Task: estimate the GGA-PBEsol result for Se3TeZn4 [Pm-3m, cubic].
Answer: Poisson's ratio (Hill) 0.304, isotropic aggregate V_P 4.314 km/s, S-wave velocity of the polycrystalline material 2.289 km/s and θ_D from the mean sound velocity 283.0 K